formula; symmetry; case; functional; result
Ge2S3Te; Pmn21, orthorhombic; keeping the Sn2S3Te lattice; rVV10; lowest zone-center optical phonon frequency (negative if imaginary) -81.96 cm^-1
Cd3HgO4; Pmmm, orthorhombic; +3% axial strain along [010] at fixed cross-section; DFT (PBEsol); lowest zone-center optical phonon frequency (negative if imaginary) 70.20 cm^-1
ZnAuLaP2; P3m1, trigonal; keeping the LaAuZnAs2 lattice; DFT (PBEsol); lowest zone-center optical phonon frequency (negative if imaginary) 50.66 cm^-1
AgTiZr2; P42/mmc, tetragonal; -; DFT (PBEsol); "lowest zone-center optical phonon frequency (negative if imaginary) 92.51 cm^-1; ρ_ab (phonon-limited, 300 K) 66.85 μΩ-cm; ρ_ph(300 K) along c 60.00 μΩ-cm; λ 0.843; electron mean free path at room temperature 1.990 nm"
TaBiS4; I41/a, tetragonal; -; DFT (PBEsol); lowest zone-center optical phonon frequency (negative if imaginary) 28.61 cm^-1
GaZnY; P63mc, hexagonal; external pressure of 8 GPa; hybrid DFT (HSE06); lowest zone-center optical phonon frequency (negative if imaginary) 130.4 cm^-1
Ga2SrSe2Te2; Cccm, orthorhombic; -; DFT (r2SCAN); "lowest zone-center optical phonon frequency (negative if imaginary) 35.22 cm^-1; average high-frequency dielectric constant 6.693; directionally averaged long-wavelength refractive index 2.587"
CMo2; P-3m1, trigonal; biaxially strained by +1.5% in the (10-10) plane; hybrid DFT (HSE06); lowest zone-center optical phonon frequency (negative if imaginary) 187.6 cm^-1
orthorhombic gadolinium scandate; -; -3% strain applied along the [001] axis; DFT (PBEsol); lowest zone-center optical phonon frequency (negative if imaginary) 84.29 cm^-1
Ni4NbWAl6; C2/m; on the lattice of Ti4NbWAl6; DFT (r2SCAN); lowest zone-center optical phonon frequency (negative if imaginary) 14.72 cm^-1
RhSrKH6; F-43m, cubic; -; PET-OMAD-S (machine-learned potential); lowest zone-center optical phonon frequency (negative if imaginary) 117.4 cm^-1
PtLaAsO6; P312, trigonal; -; DFT (PBEsol); "lowest zone-center optical phonon frequency (negative if imaginary) 118.6 cm^-1; average high-frequency dielectric constant 5.109; directionally averaged long-wavelength refractive index 2.260; n_e − n_o -0.258"